Simulation summary

Formula & Symmetry & Method & Remark & Result \\
\hline
ordered Sr₂CuW₀.₈Mo₀.₂O₆ & I4/m & DFT-r2SCAN & - & DOS effective mass md* of the conduction band 1.8 mₑ; NC (300 K) 6.2e+19 cm⁻³; separation between the lowest conduction band and the next one of the same spin 0.13 eV; mh* 12 mₑ; mh* (DOS) 6.6 mₑ; effective density of states in the valence band at room temperature 4.3e+20 cm⁻³ \\
CeCuInS₃ & Cmcm & r2SCAN shifted to the HSE06 gap & - & refractive index along the a axis at 589 nm 3.59; index of refraction along b at a wavelength of 589 nm 3.13; refractive index along the c axis at 589 nm 4.17 \\
BPN₃H₉ & P2₁/c & r2SCAN+rVV10 & - & 11 component of the elastic stiffness tensor in Voigt notation 20.8 GPa; 12 component of the elastic stiffness tensor in Voigt notation 2.4 GPa; 13 component of the elastic stiffness tensor in Voigt notation 6.2 GPa; 22 component of the elastic stiffness tensor in Voigt notation 30.2 GPa; 23 component of the elastic stiffness tensor in Voigt notation 3.7 GPa; 33 component of the elastic stiffness tensor in Voigt notation 28.7 GPa \\
SrCuAu4Al2 & R-3m & DFT-r2SCAN & - & calculated band gap in the presence of spin-orbit coupling 0.00 eV \\
Li₂Tl₂PuS₄ & C2/m & DFT-r2SCAN & - & hole eff. mass (25° from [101]) 0.65 mₑ; hole effective mass along the b axis 1.3 mₑ; hole eff. mass (14° from [101̄]) 3.4 mₑ \\
Y3Rh3InSn2 & Amm2 & DFT-r2SCAN & - & real part of the relative permittivity at 633 nm 5.6; ε″(633 nm) 15 \\
Tb4Mg3Co2 & P2/m & DFT-r2SCAN & 4f moments left out & d ln M/d ln V 1.12; bulk modulus of elasticity 46.1 GPa \\
Y₂RuPtC & P4/mmm & DFT-r2SCAN & - & ΔHf -0.69 eV per atom \\